GGA-PBE predicts that tetragonal Na₂ClF (P4/mmm, no. 123) (remark: doubtful: the cell and its end members may not have kept one structure) has an energy of mixing from NaCl and NaF in the Fm-3m structure of 121.1 meV/atom.